## CuNi5Br12 [C2/m]
r²SCAN+U+rVV10 results
site moments (Cu): -0.51 μB

## GaIr4Sn3Sr2 [P-4m2, no. 115]
r2SCAN results
energy of formation: -0.54 eV/atom

## Mo2S4Se2V [P3m1, no. 156]
r²SCAN+rVV10 results
electron density of states mass: 3.1 m_e
effective density of conduction states at 300 K: 1.4e+20 per cm³
distance to the next conduction band of its spin: 1.15 eV
distance to the conduction bottom of the other spin: 0.47 eV
hole mass: 1.1 m_e
hole density of states mass: 0.75 m_e

## Fe5Sb4 [Imm2, no. 44]
r2SCAN results
density: 8.13 g/cm³